First-principles data

When the (001) surface of Mg2Y6C (space group C2/m) (11.4 Å film) is calculated with DFT (PBEsol), the average nearest-neighbor distance ⟨d<sub>NN</sub>⟩ is 2.615 angstrom, the separation of the film's two opposite outermost atomic planes is 8.544 angstrom and the shortest interatomic distance is 2.384 angstrom.
When a thin film exposing the (010) face of ZnCd<sub>4</sub>S<sub>5</sub> (film thickness ~10 Å, {110}-oriented with respect to the parent cubic axes, Te in place of the outermost S) is calculated with DFT (PBEsol), the average nearest-neighbor distance ⟨d<sub>NN</sub>⟩ is 2.476 angstrom, the thickness d from the bottommost to the topmost atom is 9.283 angstrom and the nearest-neighbour distance from a substitution site to the rest of the slab is 2.711 angstrom.
We ran DFT (PBEsol) on a Co<sub>2</sub>TiSc(110) slab (space group #225) (4.3 Å thick film) and found that its average nearest-neighbor distance ⟨d<sub>NN</sub>⟩ is 2.372 angstrom, its separation of the film's two opposite outermost atomic planes is 2.711 angstrom and its shortest interatomic distance is 2.319 angstrom.
When a Fr<sub>2</sub>Se(110) slab (space group #225) (11.9 Å thick film) is calculated with HSE06 hybrid DFT, the average nearest-neighbor distance ⟨d<sub>NN</sub>⟩ is 3.625 angstrom, the separation of the film's two opposite outermost atomic planes is 9.244 angstrom and the shortest interatomic distance is 3.581 angstrom.
When a ZnRhHf<sub>2</sub>(110) slab (space group #123) (7.0 Å thick film) is calculated with r2SCAN meta-GGA, the average nearest-neighbor distance ⟨d<sub>NN</sub>⟩ is 2.756 angstrom, the separation of the film's two opposite outermost atomic planes is 4.971 angstrom and the shortest interatomic distance is 2.641 angstrom.
When the (110) surface of RhCo2Ni2Al5 (space group P4/mmm) (4.0 Å film) is calculated with r2SCAN meta-GGA, the average nearest-neighbor distance ⟨d<sub>NN</sub>⟩ is 2.465 angstrom, the separation of the film's two opposite outermost atomic planes is 2.372 angstrom and the shortest interatomic distance is 2.440 angstrom.
We ran r2SCAN meta-GGA on a Ca<sub>2</sub>Sr<sub>5</sub>(010) slab (space group #12) (8.7 Å thick film) and found that its average nearest-neighbor distance ⟨d<sub>NN</sub>⟩ is 4.096 angstrom, its separation of the film's two opposite outermost atomic planes is 6.034 angstrom and its shortest interatomic distance is 4.006 angstrom.
We ran r2SCAN meta-GGA on the (001) surface of Sr2Pd2In3 (space group C2/m) (13.9 Å film) and found that its average nearest-neighbor distance ⟨d<sub>NN</sub>⟩ is 2.862 angstrom, its separation of the film's two opposite outermost atomic planes is 12.72 angstrom and its shortest interatomic distance is 2.738 angstrom.